Within hybrid DFT (HSE06), ordered Mg<sub>0.4</sub>Zn<sub>0.6</sub>S (I-4m2) is found to have an enthalpy of formation of -1.18 eV per atom.